First-principles data

HSE06 hybrid DFT gives a defect pair of substitutional Sc on the Hf site and substitutional N on the O site (Sc(Hf)–N(O)) in monoclinic HfO₂ (charge -1, spin 1/2, on the O site with 4 Hf at a mean 2.20 Å, about C1 symmetry, nucleus: Hf with 6 O at 2.08 to 2.24 Å and 1 N at 2.19 Å, 2.19 Å from the atom with the most spin) (remark: this charge is never the stable one; the isotropic part lacks core polarization) an isotropic hyperfine coupling constant of ¹⁷⁷Hf of -18.7 MHz and a dipolar ¹⁷⁷Hf hyperfine coupling constant T (A∥ = a_iso + 2T) of -0.86 MHz.